Computed values

Within DFT (PBE), $\mathrm{V_{In}}^{×}$ in WZ InAs (biaxial ε$_{∥}$ = -3% on (0001), 36 atoms/cell) is found to have a mean radial displacement of the defect's first coordination shell (positive outward) of -0.410 Å and a maximum atomic displacement in the host lattice of 0.431 Å. Within PBE+D3(BJ), $\mathrm{V_{S}}^{×}$ in Al$_{4}$TeSe$_{2}$S [P3m1, #156] (32 atoms/cell) is found to have a mean radial displacement of the defect's first coordination shell (positive outward) of -0.215 Å and a maximum atomic displacement in the host lattice of 0.215 Å.